Calculated properties

211 MAX phase Nb2AlC / optPBE-vdW / average DOS within approximately ±0.2 eV of the Fermi level 0.412 states/eV per atom
tetragonal Ta5Mn4Co [No. 123] / PBEsol (remark: doubtful: two programs disagree under PBEsol) / average DOS within approximately ±0.2 eV of the Fermi level 0.411 states/eV per atom / largest single-site spin moment (m_max) 1.220 μ_B
hexagonal UFe3B2 [No. 191], under biaxial strain of +1.5% in the (0001) plane / SCAN+rVV10 / average DOS within approximately ±0.2 eV of the Fermi level 0.570 states/eV per atom / strain energy 6.843 meV atom⁻¹ / half-trace of the in-plane stress tensor (compression negative) 8.887 GPa
CaAgAs [I41md] / LDA / average DOS within approximately ±0.2 eV of the Fermi level 0.310 states/eV per atom / energy relative to the P63mc phase 109.0 meV atom⁻¹
monoclinic Zr2Ta2C3 [No. 12], under +3% shear between [001] and [010] / PBEsol / average DOS within approximately ±0.2 eV of the Fermi level 0.288 states/eV per atom / strain energy 6.170 meV atom⁻¹ / shearing stress 4.922 GPa
hexagonal MgTi2B6 [No. 191] / HLE17 / average DOS within approximately ±0.2 eV of the Fermi level 0.221 states/eV per atom
monoclinic IrNi3Ge2Si2 [No. 6], +1.2% uniaxial deformation along [001] / PBEsol / average DOS within approximately ±0.2 eV of the Fermi level 0.283 states/eV per atom / strain energy 0.891 meV atom⁻¹ / σ (uniaxial, tension positive) 1.848 GPa
orthorhombic Cu2CdSnTe4 [No. 25] / AM05 / average DOS within approximately ±0.2 eV of the Fermi level 0.109 states/eV per atom